First-principles data

AlB2-type zirconium diboride, r2SCAN lattice parameters and atomic positions / DFT (PBEsol) / mean Fermi velocity: 9.12 ×10⁵ m/s
aqueous conversion of [Cu(C2H2N3)(H2O)4]⁺ (square pyramidal, doublet, ligand bound by 1 ring N) to [Cu(C2H2N3)(H2O)3]⁺ (square planar, doublet, ligand bound by 1 ring N), balanced by liquid water; ligand, in any protonation state: 1,2,3-triazole / ωB97M-V/SMD//B3LYP-D4 with no outer waters (remark: not checked against measurements) / standard Gibbs energy change at 25 °C: 10.6 kJ/mol
amorphous InGaZnO4, In atom (neighbours O at 2.08, 2.11, 2.12, 2.19 and 2.27 Å; nearest metal Ga at 2.93 Å; 5.14 Å from the defect) at an O vacancy (charge +1; the missing O was bonded to 1 In, 2 Ga and 1 Zn; nearest metals Ga at 2.0 Å, In at 2.4 Å, Ga at 2.5 Å, Ga at 2.8 Å and Zn at 2.9 Å) / r2SCAN meta-GGA (remark: a learned potential made the glass; it may ionize in a larger cell; this form is never the stable one in HSE06) / net s spin on the atom (in its PAW sphere): 0.005 electrons / net p spin on the atom (in its PAW sphere): 0.003 electrons / net d spin on the atom (in its PAW sphere): 0.001 electrons
chlorinated (-111) surface of monoclinic HfO2 with terminal and bridging Cl coverages of 2.3 and 6.9 nm⁻², respectively, reaction Cl* + SiMe3(NMe2) → NMe2* + SiMe3Cl (SiMe3(NMe2) = (dimethylamino)trimethylsilane), 1.31 nm² periodic slab model / HSE06-D3(BJ)//r²SCAN+rVV10 (remark: r2SCAN+rVV10 missed its lab check on barriers; includes the strain of a crowded layer) / activation barrier (from the adsorbed state): 3.10 eV / transition-state energy (relative to the separated reactants): 2.46 eV
reaction Sc(Me-amd)* → Sc* + Me-amd* on Sc/Si-terminated ScSi(010) (axes c < a < b), Me-amd: N,N'-dimethylacetamidinate / RPBE//rev-vdW-DF2 (remark: this method puts whole depositions too far uphill; the program warned about an electronic state) / reaction energy (each species adsorbed separately): 0.73 eV
H2O(ad) + O(ad) → 2 OH(ad) on RuAl(100) (Al termination) / harmonic transition-state theory on rev-vdW-DF2 (remark: this method missed its lab check on barriers; no saddle, as the path falls straight to the products) / log10 of the forward rate constant in s⁻¹ (200 °C, per site at unit coverages): 13.0 / log10 of the forward rate constant in s⁻¹ (300 °C, per site at unit coverages): 13.1 / log10 of the forward rate constant in s⁻¹ (400 °C, per site at unit coverages): 13.1 / log10 of the backward rate constant in s⁻¹ (300 °C, per site at unit coverages): 4.8
bare β-Si3N4 (0001) surface, surface Si atom (bonded to 3 N, and to C of the adsorbate; 0.2 Å below the adsorbate-free surface's top heavy atom; Si-N 1.62 to 1.88 Å, Si-adsorbate C 1.92 Å) beside reacted SiMe3(NMe2) (split into C4H11NSi (on N and Si), H (on N) and CH3 (on Si)), adsorbed at an areal density of 0.67/nm² / r²SCAN on r²SCAN+rVV10 geometries (remark: the surface is metastable, as it has a lower form; other products may be lower) / Bader charge of Si (ground state): 2.96 e / Bader charge of Si (with the core hole, counting its charge): 2.58 e
adsorbed SiH3OC(CH3)(CHC(CH3)(O)) on Cu(111) / rev-vdW-DF2 (remark: a lower, chelated state may have been missed; some starts fell apart, so it may be short-lived) / shortest bond from adsorbate Si to surface Cu: 2.38 Å / shortest bond from adsorbate H to surface Cu: 1.64 Å / longest C-C bond length within the adsorbate: 1.51 Å / longest C-O bond length within the adsorbate: 1.35 Å / O-Si bond length within the adsorbate: 1.71 Å / longest Si-H bond length within the adsorbate: 1.66 Å
diplatinum silicide (I4/mmm, #139), (301) slab, outer planes as cut: Pt/Si/Pt/Pt at depths of 0.0/0.3/0.6/1.3 Å, axes: 4.0 × 4.0 × 6.0 Å / r²SCAN+rVV10//rev-vdW-DF2 (remark: not checked against measurements) / surface energy: 1.98 J/m2
ZrO2:Ti (Pca2₁, Ti on 6.25% of cation sites), uniform switching with polar-spacer interchange, (111) film, ε_biax = +1%, one quasirandom Zr30Ti2O64 cell / DFT-LDA (remark: the same calculation in r2SCAN+rVV10 missed its lab check; real films switch at far lower fields) / intrinsic coercive field from the path's steepest slope (forward): 9.3 MV/cm / intrinsic coercive field from the path's steepest slope (backward): 9.3 MV/cm
atomic N adsorbed on Mo/N-terminated β-Mo2N(001) / r²SCAN+rVV10//rev-vdW-DF2 (remark: the same calculation in rev-vdW-DF2 missed its lab check) / formation energy (against NH3(g) and H2(g)): -0.32 eV
gas-phase reaction ScCp2(SMe) → ScCp2 + SMe / ωB97M(2)//PBE0-D3(BJ) (remark: not checked against measurements) / bond dissociation enthalpy at 298 K: 358.4 kJ/mol